{"formula": "BAl3P3Sb", "sg": "Pmm2", "xc": "LDA", "cell volume per atom [Å³ per atom]": 19.4}
{"formula": "RbCsAuBi", "sg": "Ama2", "xc": "HSE06", "formation energy per atom [eV/atom]": -0.47}
{"formula": "Rh2Sn3Pb", "sg": "Fmm2", "xc": "HSE06", "lowest zone-centre optic mode frequency (negative when imaginary) [cm^-1]": 85.72}
{"formula": "La6Al2NO", "sg": "Fm-3m", "xc": "PBEsol", "polycrystalline longitudinal elastic wave velocity vl [km s⁻¹]": 4.606, "isotropic aggregate VS [km s⁻¹]": 2.647, "θD from elastic constants [K]": 299.6}
{"formula": "Zr3C2N", "sg": "I4/mmm", "xc": "r2SCAN", "formation energy per atom [eV/atom]": -1.40}
{"formula": "ZnAlAsSe", "sg": "R3m", "case": "-1.5% equibiaxial strain in (0001), other strain components zero", "xc": "PBEsol+D3", "ΔE vs. the undeformed cell [meV atom⁻¹]": 5.699, "mean in-plane stress σ∥ (positive = tensile) [GPa]": -2.831}
{"formula": "Hf3BN2", "sg": "Immm", "xc": "HSE03", "cell volume per atom [Å³ per atom]": 12.4}
{"formula": "BaAuSn", "sg": "P-6m2", "xc": "r2SCAN", "ρ0λ within the basal plane [10⁻¹⁶ Ω m²]": 25.48, "ρ0λ along c [10⁻¹⁶ Ω m²]": 14.32}